DFT results

[PBE0-D3(BJ)/SMD//B3LYP-D4 with no outer waters] the aqueous conversion of [Co(C2O4)2(H2O)2]²⁻ (octahedral, quartet, ligand bound by 4 carboxyl O) to [Co(C2O4)2(H2O)3]²⁻ (octahedral, quartet, ligand bound by 3 carboxyl O), balanced by liquid water; ligand, in any protonation state: oxalate (remark: not checked against measurements): standard-state Gibbs free energy change (25 °C) = 27.1 kJ mol⁻¹
[HSE06 (partly with r2SCAN force constants) + T-matrix and Boltzmann transport] wurtzite BeO, Be-site In, q = -1, n_def = 1 × 10²⁰ cm⁻³, no scattering by free carriers (remark: the same calculation in r2SCAN missed its lab check on dopants that give free carriers; the defect's scattering is probably a little low; from a small supercell, whose images affect the defect strongly): average rate of phonon scattering by defects at 3 THz = 310 ns⁻¹, average rate of phonon scattering by defects at 4 THz = 390 ns⁻¹, average rate of phonon scattering by defects at 6 THz = 84 ns⁻¹, average rate of phonon scattering by defects at 8 THz = 150 ns⁻¹, average rate of phonon scattering by defects at 12 THz = 200 ns⁻¹, average rate of phonon scattering by defects at 16 THz = 240 ns⁻¹
[rev-vdW-DF2] an adlayer of atomic Br on Mo(110), 1.12 nm² cell: mean energy of formation per adsorbate from Br2(g) at 8.0 per nm² = -2.50 eV, mean energy of formation per adsorbate from Br2(g) at 8.9 per nm² = -2.35 eV, mean energy of formation per adsorbate from Br2(g) at 10.7 per nm² = -2.03 eV
[r2SCAN+rVV10] wurtzite-type GaN containing Hf at 18.8% of cation sites and charge-balancing cation vacancies at 6.25% of cation sites, zero external stress, random alloy modelled by one Ga36Hf9N48 SQS (remark: the same calculation in HSE06 missed its lab check): calculated energy band gap (counting any defect levels) = 1.29 eV